Ba2RhIr [R3m] / r2SCAN+rVV10 / out-of-plane distance between a layer's outermost nuclei 4.00 Å / layer strain upon isolation from the bulk 0.9 % / interlayer distance in the bulk crystal 8.53 Å / closest atomic contact between neighboring layers 5.03 Å
InAlS3 [Cmc2_1] / r2SCAN+rVV10 / out-of-plane distance between a layer's outermost nuclei 6.62 Å / interlayer distance in the bulk crystal 9.06 Å / closest atomic contact between neighboring layers 3.71 Å
Zr2CBi2 [R-3m] / r2SCAN+rVV10 / out-of-plane distance between a layer's outermost nuclei 7.49 Å / layer strain upon isolation from the bulk 0.0 % / interlayer distance in the bulk crystal 11.28 Å / closest atomic contact between neighboring layers 4.26 Å
Nb3SeI3Br3Cl [P3m1] / r2SCAN+rVV10 / out-of-plane distance between a layer's outermost nuclei 3.55 Å / layer strain upon isolation from the bulk 0.0 % / interlayer distance in the bulk crystal 6.60 Å / closest atomic contact between neighboring layers 3.73 Å
InGaSe3 [Cmc2_1] / r2SCAN+rVV10 / out-of-plane distance between a layer's outermost nuclei 7.53 Å / interlayer distance in the bulk crystal 10.11 Å / closest atomic contact between neighboring layers 3.85 Å
C6H4Cl2N2NiS [Pmma] / r2SCAN+rVV10 / out-of-plane distance between a layer's outermost nuclei 10.71 Å / layer strain upon isolation from the bulk 0.0 % / interlayer distance in the bulk crystal 8.71 Å / closest atomic contact between neighboring layers 2.55 Å
Al(OH)3 [P2_1/c] / r2SCAN+rVV10 / out-of-plane distance between a layer's outermost nuclei 3.95 Å / interlayer distance in the bulk crystal 4.62 Å / closest atomic contact between neighboring layers 1.88 Å
CsHg2F7 [Cmmm] / r2SCAN+rVV10 / out-of-plane distance between a layer's outermost nuclei 4.75 Å / layer strain upon isolation from the bulk -1.0 % / interlayer distance in the bulk crystal 6.41 Å / closest atomic contact between neighboring layers 2.51 Å